Compound & Case & Functional & Remark & Result \\
\hline
zinc(II) oxide & Ge incorporated on the Zn sublattice, most stable geometry for each charge state & DFT-HSE06 & not checked against measurements & change in formation energy at a hydrostatic volume change of -1.5% (charge +2, Fermi level at the valence band top) 76 meV; change in formation energy at a hydrostatic volume change of +1.5% (charge +2, Fermi level at the valence band top) -80 meV; change in formation energy at -2% biaxial strain in the (001) plane (charge +2, Fermi level at the valence band top) 167 meV; change in formation energy at +2% biaxial strain in the (001) plane (charge +2, Fermi level at the valence band top) -181 meV; change in formation energy at -1% strain under uniaxial stress along [100] (charge +2, Fermi level at the valence band top) 57 meV; change in formation energy at +1% strain under uniaxial stress along [100] (charge +2, Fermi level at the valence band top) 7 meV \\
first intermediate in the aqueous cleavage of the Si-O bond of Si(CH3)(OH)2-OSiH3 (a cluster model of a low-k organosilicate) by H2F3⁻ & 3 further explicit waters, etchant at 1 mol/L, associative path; at this point: adduct & B3LYP-D4/C-PCM & - & Si-O distance (bond to the leaving group) 1.665 Å; Si-F distance (new bond) 1.730 Å; angle between the new bond and the bond to the leaving group 92 degrees \\
methanol adsorbed on clean MgO(100) & molecular adsorption, coverage 0.71 nm⁻² & r2SCAN+rVV10 & - & deformation energy of the surface 0.11 eV; deformation energy of the adsorbate 0.04 eV; interaction energy of the deformed adsorbate and surface -0.88 eV; nonlocal dispersion term of the adsorption energy -0.15 eV; zero-point energy change on adsorption 0.05 eV; highest harmonic wavenumber of the adsorbate 3117 cm-1 \\
a-SiO2 with an OH site density of 4.1 sites/nm² & reaction [C5H12O2Si]H* + RuO4 → [C5H12O2Si]ORuO2(OH)* at a full inhibitor layer of trimethoxy(propyl)silane (bound by Si(nPr)(OMe)3 + H* → SiC5H13O2* + CH4O; 2.8 per nm²), less one molecule per cell,, A = 1.45 nm² per cell & optB88-vdW//r2SCAN+rVV10 & not checked against measurements; one patch of a glass that a learned potential made; the slab has a lower form & transition-state energy (relative to the separated reactants) 0.23 eV; activation barrier (from the adsorbed state) 1.00 eV; reaction energy (from the separated reactants to the adsorbed products) -1.52 eV \\